Calculated properties

r2SCAN+rVV10 run on bare AlN(10-10), etch step *Al + *NH2 + HBr(g) → *Al-Br + NH3(g) (HBr turning NH2 into NH3; once the site has reacted with 2 HBr), 0.93 nm² cell (remark: not checked against measurements) finished: binding energy of the reactant to the surface (negative if bound) = -0.93 eV, energy of the separated products relative to the separated reactants = 0.87 eV
DFT-HSE06 run on monoclinic ZrO2, native O interstitial next to substitutional Ge on the Zr site, charge +1, spin 1/2, about C1 symmetry, nucleus: Zr with 8 O at 2.05 to 2.84 Å, 2.84 Å from the atom with the most spin (remark: the isotropic part is numerically unsure by about 3 MHz; the isotropic part lacks core polarization) finished: isotropic ⁹¹Zr HFCC = 3.57 MHz
DFT-PBEsol run on diamond-cubic Ge, F at an interstitial site next to substitutional Al, at the measured lattice, charge -2, C3v symmetry, local vibrational mode: the highest of 2, mainly a stretch of Al-F finished: harmonic vibrational frequency (64-site supercell, single k-point) = 511 cm⁻¹
PBE0-D3(BJ)/SMD//B3LYP-D4 run on Si–Si bond oxidation by H2O2 in the presence of HCl in water (SiHF2-SiH3 cluster model of Si), 3 additional explicit water molecules, 1 M preassociated etchant, stepwise oxidation (remark: this method missed its lab check; in ωB97M-V/SMD it lies below a neighboring minimum, so is no barrier from that side) finished: ΔG‡(TS1) vs. separated reactants (Si–O formation + H transfer, 25 °C) = 40.9 kJ mol⁻¹
LAK on r2SCAN geometries run on amorphous Ga2O3, Ga atom (bonded to 4 O; 3.49 Å from the defect) at interstitial H (charge +1; as a hydroxyl; nearest metals Ga at 2.4 Å, Ga at 2.4 Å, Ga at 2.6 Å, Ga at 2.7 Å and Ga at 3.4 Å) (remark: such values missed their lab check; a learned potential made the glass) finished: C_Q(⁷¹Ga) = 26.4 MHz
HSE06 on r2SCAN geometries run on a-InGaO (In:Ga = 1:1), O atom (bonded to 2 In and 1 Ga at 1.84 to 2.06 Å), sample 5, generated by quenching, no defect introduced (remark: such values missed their lab check; a learned potential made the glass) finished: electric quadrupole coupling constant C_Q of the O-17 nucleus = 5.40 MHz
DFT-HSE06 run on O_i near the o-HfO2(100)/a-SiO2 interface, 0.1 Å into the orthorhombic HfO2 from interface 1, bonded to 1 Hf + 1 O at charge +1, bonded to 1 Hf + 1 Si at charge -2 (remark: one site in one model) finished: net spin moment of the cell at charge +1 = 1 Bohr magnetons, shortest bond length of the O atom, to O, charge state +1 = 1.308 Å, IAO charge of the O atom, charge state +1 = -0.09 e, largest local magnetic moment by Hirshfeld analysis, on O, charge state +1 = 0.63 Bohr magnetons
DD-PBE0 run on single N2 molecule in an interstitial position in amorphous InGaZnO4 cooled from the melt at 270 K/ps, adjacent to a void, where the 0 charge state is an intact N2 molecule with one N coordinated to no cation and the other to In at 2.52 Å, EF at the conduction band edge, with respect to gaseous N2 (remark: a learned potential made the glass; not checked against measurements; without dispersion; one site in one model) finished: energy required to form the defect in charge state 0 = 1.08 eV
r2SCAN+rVV10 run on unpassivated hexagonal La2O3(0001), etch step SOCl2(g) → Cl (on 2 La) + SOCl (on 1 La and 1 O), with the surface's La-O formed (SOCl2 breaking its S-Cl bond), cell area 1.20 nm² (remark: the saddle covers only a later part of the step) finished: zero-point correction to the barrier measured from the separated reactants = 0.03 eV
DFT-r2SCAN run on cubic CoSi2 [No. 225], (111) cleavage through a layer of substitutional Cr on Co sites, C1 fluorite type, Cr density 2.05 nm⁻² (1/4 planar primitive cells), cell kept neutral, split between atomic planes 1.53 Å apart, Si as the outermost layer on each side, Cr ending up on the relaxed post-cleavage surface finished: partial charge on chromium from Bader analysis = 0.49 e, d_min(Cr-Si) = 2.426 Å, height h_Cr above the highest host surface atom = -0.32 Å, magnetic moment on the Cr atom = 2.64 Bohr magnetons
LAK on r2SCAN geometries run on amorphous In-Ga-Zn oxide (In:Ga:Zn = 1:3:6), O vacancy holding one H (charge 0; as H on metal; the missing O was bonded to 2 Ga and 2 Zn; nearest metals Ga at 1.8 Å, Ga at 2.1 Å, Zn at 2.5 Å, Zn at 2.9 Å and Zn at 2.9 Å) (remark: not checked against measurements; a learned potential made the glass; this form is never the stable one in HSE06) finished: second-moment width √M2 of the full In, Ga and H ESR hyperfine envelope = 73.7 mT, standard deviation of the complete electron paramagnetic resonance line shape from hyperfine coupling to all indium, gallium and hydrogen nuclei but the single largest contributor = 41.7 mT, spin delocalization (participation ratio, fraction of the ~150-atom cell) = 0.058
rev-vdW-DF2 run on the reaction Ru(C6H6)(tmm)* → Ru(C6H6)* + tmm* on Ru(0001) precovered with 10.1 O per nm², 1.59 nm² cell, tmm: trimethylenemethane (remark: this method missed its lab check on clean surfaces' barriers; the path may rise further; only an estimate, as no saddle converged) finished: activation energy from the adsorbed reactant = 0.62 eV, Ea,app (from the gas-phase reactant) = -0.44 eV
DD-RSH-CAM run on cubic Dy2O3, Ru at an interstitial site (remark: a lower state may be missing; less sure for a partly filled d or f shell; a charge may not be stable; the carriers may be the host's own; the host's gap may be too wide; this method missed its lab check) finished: (4+/5+) thermodynamic transition level above the valence band edge = 0.67 eV, (4+/5+) thermodynamic transition level below the conduction band edge = 6.06 eV
LAK ΔSCF on r2SCAN geometries run on In-Ga-Zn oxide (amorphous, 2:1:3 metal atomic ratio), In atom (with a share of the trapped electrons; neighbours O at 2.14, 2.21, 2.33 and 2.36 Å; nearest metal Ga at 2.86 Å; 1.87 Å from the defect) at an O vacancy holding one H (charge -1; as H on metal; the missing O was bonded to 2 In and 1 Ga; nearest metals In at 1.9 Å, Ga at 1.9 Å, In at 2.4 Å, Zn at 2.6 Å and Zn at 3.3 Å) (remark: not checked against measurements; a learned potential made the glass; it may ionize in a larger cell; metals trap two of the electrons, and in HSE06 such forms are almost never as stable as charge +1; without the cell's charged background, about 0.2 eV higher per unit of positive charge) finished: In 3d chemical shift in binding energy, referenced to the average of all In sites in the defect-free film = -0.36 eV
r2SCAN+rVV10 run on hydroxylated α-cristobalite SiO2(101) (single silanols, 4.9 OH/nm²), gain peak (mostly the antisymmetric C-H stretch of CH3 bonded to Al) in the infrared difference spectrum (after less before, reacting groups only, field normal to the surface, 20 cm-1 line width) of the step O-SiMe3* + Al2Me6 → O-Al2Me5* + SiMe4 (earlier: SiMe3(NMe2) binds at O-H and loses NMe2 as HNMe2), 1.6 nm² surface cell (remark: not checked against measurements; the product may have lower forms) finished: gain in integrated IR intensity per cell, taken as that of one line of matching height = 27 km/mol
r2SCAN+rVV10 on rev-vdW-DF2 geometries run on uncoated MgO(100) substrate, ordered monolayer of the alcohol C8H18O (R-OH → RO* + H*, R = octyl, H* on a surface anion) (remark: this kind of calculation missed its lab check; at one density or more, protons moved, so the layer isn't quite the equation's product) finished: grafting density σ with minimum energy per molecule (σ = 3.25, 3.79 or 4.55) = 4.55 molecules/nm²